Calculated properties

According to HSE06 on r²SCAN geometries, a Zn atom (neighbours O at 1.93, 1.94, 1.97 and 2.11 Å; nearest metal Ga at 3.08 Å; 2.49 Å from the defect) at interstitial H (charge +1; as a hydroxyl; nearest metals Zn at 2.5 Å, Zn at 2.5 Å, In at 2.7 Å, Ga at 3.0 Å and Ga at 3.0 Å) in non-crystalline InGaZnO4 formed by cooling at 270 kelvin per picosecond (remark: such values missed their lab check; a learned potential made the glass) has a quadrupole coupling C_Q of ⁶⁷Zn of 20.0 MHz and a field-gradient asymmetry η of 0.46.